DFT results

| crystal | method | Hf-F bond length to the leaving ligand in the reactant [Å] | total WMBO to the leaving ligand | relaxed force constant (1/compliance constant) of the scissile bond [N/m] | Σq_Bader over the atoms of the leaving ligand, reactant state [e] | De to unrelaxed fragments [kJ/mol] |
|---|---|---|---|---|---|---|
| gas-phase reaction HfF2(OH)2 → HfF(OH)2 + F | PBE0-D3(BJ) | 1.904 | 0.80 | 401 | -0.72 | 673 |